DFT results

Ba2SnGe(010) surface (Amm2), 7.7 Å thin film by DFT (PBEsol) => theoretical bandgap 0.0 eV
LaPtGa3 (Fmm2) by DFT-LDA => theoretical bandgap 0.0 eV
RuRh2Pd (R-3m), (11-20) surface, 4.0 Å film by HSE12 => theoretical bandgap 0.0 eV
V4Se7S (P3m1) by rVV10 => theoretical bandgap 0.0 eV
TaNbAs2 (Pc) by HISS => theoretical bandgap 0.0 eV
Pd5Ag3 (Fmmm) by TM => theoretical bandgap 0.0 eV
Mg2Ag2In, (100) slab, ≈8-Å-thick layer, indices in the ordered crystal's lattice basis by DFT (PBEsol) => theoretical bandgap 0.0 eV
Cd3HgTe4(11-20) surface (P3m1), 9.2 Å thin film by DFT (PBEsol) => theoretical bandgap 1.4 eV [measured: Cd0.75Hg0.25Te (alloy, F-43m): optical gap 1.03 eV (film, electrodeposited, annealed at 300 C, optical absorption)]